At the r²SCAN+rVV10 level, AlPO4 (0001) deposited on ZnPtF6 (01-12), lattice match 2 shows a separation work of 0.677 J/m2, a shortest interatomic distance across the interface of 1.74 angstrom and an interfacial dipole shift of 0.377 eV. At the r²SCAN+rVV10 with HSE06 band edges level, TiN(001) on La2SiO5(−101) (X1 oxyorthosilicate structure) shows a barrier height ΦBn of 1.73 eV. At the r²SCAN+rVV10 with HSE06 band edges level, P-3m1 SrMg2As2(0001) on Pmn21 Te2SO7(110) shows a ΔEv (film relative to the substrate) of 2.55 eV and a ΔEc (film relative to the substrate) of -0.419 eV. According to r²SCAN+rVV10 with HSE06 band edges, Ge (100) deposited on orthorhombic BaTiO3 (100) has a ΔEv (film relative to the substrate) of 3.21 eV and a ΔEc (film relative to the substrate) of 0.366 eV. In experiments on the interface of Ge with BaTiO3, the conduction band offset is 0.1 eV (in size, approximate; epitaxial a-axis film on Ge with half-monolayer Sr template). At the r²SCAN+rVV10 level, a Zn (0001)/SrF2 (111) stack shows an interface spacing of 2.63 angstrom. According to r²SCAN+rVV10 with HSE06 band edges, CuAl2 (110) on tetragonal ZrO2 (001) (remark: this method failed a lab check: a barrier's change between two metals on one substrate) has a barrier height ΦBn of 0.668 eV and a barrier height ΦBp of 5.02 eV. At the r²SCAN+rVV10 level, MgO2H2 (0001) deposited on ZnO (10-10) shows a separation work of 0.969 J/m2, a shortest interatomic distance across the interface of 1.72 angstrom and an interfacial dipole shift of -3.42 eV. According to r²SCAN+rVV10 with HSE06 band edges, I-42d ZnSiAs2(110) on Fm-3m SrCl2(110) has a ΔEv (film relative to the substrate) of 3.19 eV and a ΔEc (film relative to the substrate) of -1.76 eV. At the r²SCAN+rVV10 level, P21/c Pt5Se4(001) on Fm-3m Na2Se(110) shows a shortest interatomic distance across the interface of 2.56 angstrom and an interfacial dipole shift of 1.80 eV. At the r²SCAN with HSE06 band edges level, an AuGa2/InAlAs2 (110) Schottky contact (remark: this method failed a lab check: a barrier's change between two contacts on one III–V crystal; this method failed a lab check: a barrier's change between two nitrides or other such compounds on Si or Ge) shows a barrier height ΦBn of 0.659 eV and a barrier height ΦBp of 0.701 eV. According to r²SCAN+rVV10 with HSE06 band edges, Cu6Sn5 (100) on cubic CdS (110) (remark: this method failed a lab check: a barrier's change between two metals on one substrate) has a barrier height ΦBn of 0.131 eV and a barrier height ΦBp of 1.98 eV. According to r²SCAN+rVV10 with HSE06 band edges, ScSb (100) on AgCoO2 (10-10) (remark: this method failed a lab check: a barrier's change between two metals on one substrate) has a barrier height ΦBn of 1.07 eV and a barrier height ΦBp of 1.72 eV. According to r²SCAN+rVV10, LaRh2 (110) deposited on TaB (111), lattice match 2 has a separation work of 3.92 J/m2, a shortest interatomic distance across the interface of 2.11 angstrom and a contact potential difference (CPD) of -0.520 eV. According to r²SCAN+rVV10, P-3m1 Sb2Te(0001) on F-43m ZnS(110) (remark: this method failed a lab check: work of separation) has a separation work of 0.314 J/m2. At the r2SCAN meta-GGA level, Fe3Co2Ga3 [R3m] shows an epitaxial strain on GaAs(111) (best simple symmetry-preserving lattice match) of 2.0 %. At the r2SCAN meta-GGA level, Ti6AlSn [P-6m2] shows a work of adhesion at the interface with Ru(0001) calculated with the r2SCAN functional of 5.14 J/m2.